Computed values

* reaction NiCp2(g) + 20 H2O(g) → Ni(s) + 10 CO2(g) + 25 H2(g): r2SCAN+rVV10//rev-vdW-DF2 (remark: this method missed its lab check, putting depositions too far uphill) electronic reaction energy 9.18 eV, reaction free energy with each gas at 1 bar (200 °C) -1.97 eV, reaction free energy with each gas at 1 bar (300 °C) -3.39 eV, reaction free energy with each gas at 1 bar (400 °C) -4.88 eV
* reaction CoCp2(g) + 5/7 (CH3)3CNH2(g) → Co(s) + 15/7 CpH(g) + 5/7 CH3C(CH2)NH2(g): optB88-vdW//rev-vdW-DF2 (remark: this method missed its lab check, putting depositions too far uphill) electronic reaction energy 0.90 eV, reaction free energy with each gas at 1 bar (200 °C) -0.09 eV, reaction free energy with each gas at 1 bar (300 °C) -0.28 eV, reaction free energy with each gas at 1 bar (400 °C) -0.46 eV